First-principles data

Q: What does r2SCAN give for an O atom (bonded to 2 In and 1 Zn; 3.31 Å from the defect) at an O vacancy (charge 0; the missing O was bonded to 2 Ga and 2 Zn; nearest metals Ga at 1.4 Å, Zn at 1.6 Å, Zn at 2.3 Å, Ga at 2.4 Å and Zn at 3.5 Å) in am-InGaZnO4 (remark: such values missed their lab check; a learned potential made the glass)?
A: The quadrupole coupling C_Q of ¹⁷O is 4.48 MHz and the field-gradient asymmetry η is 0.58.